the reaction RuO(OH)* → RuO* + OH* on Ru(10-15) by RPBE//rev-vdW-DF2 (remark: the barrier may be too low, as DFT didn't follow the whole path) → barrier height from the adsorbed reactant to the transition state 0.28 eV
CH3C* → CH2C* + H* on Mo(321) by optB88-vdW//rev-vdW-DF2 (remark: the same calculation in rev-vdW-DF2 missed its lab check) → barrier height from the adsorbed reactant to the transition state 0.30 eV
ring cleavage of surface-bound cyclo[CCCHCHCHCH] to give the open-chain species CCHCHCHCHC* on Rh(111) by optB88-vdW//rev-vdW-DF2 (remark: the same calculation in rev-vdW-DF2 missed its lab check; the barrier may be too low, as DFT didn't follow the whole path) → barrier height from the adsorbed reactant to the transition state 0.84 eV
reaction AlI* → Al* + I* on Al/Ni-terminated NiAl(110) precovered with 3.2 I per nm², 0.94 nm² surface supercell by RPBE//rev-vdW-DF2 (remark: the barrier may be too high, as the path starts above the reactants' lowest state; an earlier saddle may be higher) → barrier height from the adsorbed reactant to the transition state 1.84 eV, activation barrier for the back reaction starting from separately adsorbed products 0.88 eV, difference in gas-referenced transition-state energy between the covered and clean surfaces (covered − clean) 0.76 eV
splitting of Al(CH3)2Br* into Al(CH3)Br* + CH3* on the mixed aluminum/scandium-terminated Al3Sc(111) surface by RPBE//rev-vdW-DF2 → barrier height from the adsorbed reactant to the transition state 0.56 eV, E_TS relative to the gas-phase reactant -0.04 eV
CH3CHCH3* → CH3CCH3* + H* on N/Ti-terminated TiN(100) by rev-vdW-DF2 (remark: this method missed its lab check) → barrier height from the adsorbed reactant to the transition state 1.79 eV
SiCl2I(a) → SiClI(a) + Cl(a) on the (110) face of CsCl-prototype RuSi terminated by both Ru and Si by rev-vdW-DF2 (remark: this method missed its lab check; the saddle has no imaginary mode on a rigid slab) → barrier height from the adsorbed reactant to the transition state 0.80 eV
CH3OH_ads → CH3O_ads + H_ads on aluminum-terminated Al3Ta(110) by optB88-vdW//rev-vdW-DF2 (remark: the same calculation in rev-vdW-DF2 missed its lab check) → barrier height from the adsorbed reactant to the transition state 0.49 eV, E_TS relative to the gas-phase reactant -0.27 eV
SiH2Cl(ads) → SiHCl(ads) + H(ads) on NiSi(010) (Ni/Si termination, b < a < c) by optB88-vdW//rev-vdW-DF2 (remark: the same calculation in rev-vdW-DF2 missed its lab check; the barrier may be too low, as DFT didn't follow the whole path) → barrier height from the adsorbed reactant to the transition state 0.29 eV
the reaction AlCpI* → AlI* + (Cp)* on Al-terminated θ-CuAl2(001) by rev-vdW-DF2 (remark: this method missed its lab check) → barrier height from the adsorbed reactant to the transition state 0.23 eV
CH3CO_ads → CH2CO_ads + H_ads on silicon-terminated CoSi2(111) by optB88-vdW//rev-vdW-DF2 (remark: the same calculation in rev-vdW-DF2 missed its lab check) → barrier height from the adsorbed reactant to the transition state 1.30 eV
CH3C(C)NH2* → CH2C(C)NH2* + H* on Co(0001) by rev-vdW-DF2 (remark: this method missed its lab check; the program warned about an electronic state) → barrier height from the adsorbed reactant to the transition state 1.04 eV
the reaction Ni(tmeda)* → Ni(CH3N(CH3)CH2CHN(CH3)CH3)* + H* on Si-terminated NiSi2(111), tmeda: tetramethylethylenediamine by r2SCAN+rVV10//rev-vdW-DF2 (remark: the same calculation in rev-vdW-DF2 missed its lab check) → barrier height from the adsorbed reactant to the transition state 1.42 eV
the reaction CNH2* → CNH* + H* on Si-terminated TaSi2(10-12) by RPBE//rev-vdW-DF2 (remark: the surface itself rearranges) → barrier height from the adsorbed reactant to the transition state 1.02 eV
elementary step Hf(N(CH3)2)(ads) → Hf(ads) + N(CH3)2(ads) on the mixed Hf/N-terminated HfN(100) surface by rev-vdW-DF2 (remark: this method missed its lab check; the program warned about an electronic state) → barrier height from the adsorbed reactant to the transition state 1.23 eV
the reaction CH2NH2* → CH2NH* + H* on Ir(111) by r2SCAN+rVV10//rev-vdW-DF2 (remark: the same calculation in rev-vdW-DF2 missed its lab check) → barrier height from the adsorbed reactant to the transition state 1.35 eV